DFT results

crystal; space group; case; functional; remark; ΔE_sub [eV]
ScIn2AlN4; P2/m; C substituting for N (next to 2 Al, 3 In and 1 Sc), 1 in 16; HSE06; doubtful: it includes the strain energy of another functional's geometry; 3.81